Within r²SCAN, the (100) surface of Fe5C2 (C2/c) (ending in half a plane of Fe over Fe and C) is found to have a mean of the two principal surface stresses (tension positive) of 0.8 N/m.
Within r²SCAN, the (10-14) facet of B6C (R-3m, #166) (B-terminated, with 2 B beneath) is found to have a mean of the two principal surface stresses (tension positive) of -4.1 N/m.
The (100) facet of AgBF4 (Pnma, #62) (F-terminated, with Ag beneath) was studied in r²SCAN, where its mean of the two principal surface stresses (tension positive) equals 0.4 N/m.
Within r²SCAN, the (001) facet of europium ruthenium germanide EuRu2Ge2 (I4/mmm, #139) (terminated by a half layer of Eu, with Ge beneath) is found to have a mean of the two principal surface stresses (tension positive) of 0.2 N/m.
The (100) facet of Mg-Pt-Au compound Mg4Pt3Au (P4/mmm, #123) (terminated by a half layer of Mg, with Pt3Au beneath) was studied in r²SCAN, where its mean of the two principal surface stresses (tension positive) equals 2.5 N/m.
The (132) facet of titanium vanadium oxide Ti2VO5 (C2/c, #15) (Ti2VO5-terminated, with Ti2VO5 beneath) was studied in r2SCAN+U, where its mean of the two principal surface stresses (tension positive) equals -0.7 N/m.
Within r²SCAN, the (11-2) facet of palladium germanide Pd13Ge2 (P-1, #2) (Pd13Ge2-terminated, with Pd13Ge2 beneath) is found to have a mean of the two principal surface stresses (tension positive) of 2.2 N/m.
The (210) surface of rock-salt PbSe (Fm-3m) (ending in half a plane of PbSe over PbSe) was studied in r2SCAN+rVV10, where its mean of the two principal surface stresses (tension positive) equals 0.2 N/m.
The (001) surface of CaIr2Si2 (I4/mmm) (ending in half a plane of Ca over Si) was studied in r²SCAN, where its mean of the two principal surface stresses (tension positive) equals 0.4 N/m.
The (11-2) facet of Y6P2Se3S (C2/m, #12) (Y6P2Se3S-terminated, with Y6P2Se3S beneath) was studied in r²SCAN, where its mean of the two principal surface stresses (tension positive) equals 1.4 N/m.
The (111) facet of C15 ScNi2 (terminated by a half layer of Ni, with Sc beneath) was studied in r²SCAN, where its mean of the two principal surface stresses (tension positive) equals 2.6 N/m.
Within r²SCAN, the (10-10) surface of Sr3Al2NbO9 (P-3m1) (ending in half a plane of O over SrAlO, 2 O and SrNbO) is found to have a mean of the two principal surface stresses (tension positive) of -0.3 N/m.